DFT results

cubic ZnCd3S4 [P-43m] | WC | calculated band gap: 1.11 eV
tetragonal YTi2Ga4 [I4/mmm] | GGA-PBEsol | calculated band gap: 0.00 eV
tetragonal SrCa2NSb [P4/mmm] | DD-r2SCANH | calculated band gap: 1.14 eV
tetragonal Mg2TiRh4In [P4/mmm] | HSE06 | calculated band gap: 0.00 eV
monoclinic SnPt2Se6 [C2/m] | rVV10 | calculated band gap: 0.26 eV
triclinic Na2BeGeSe3S [P1] | HSE06 | calculated band gap: 3.21 eV
tetragonal TiNbMoAl [P4mm] | TM | calculated band gap: 0.00 eV
tetragonal Hf3Se2 [I4/mmm], uniaxially strained by +0.5% along [110] | optB88-vdW | calculated band gap: 0.00 eV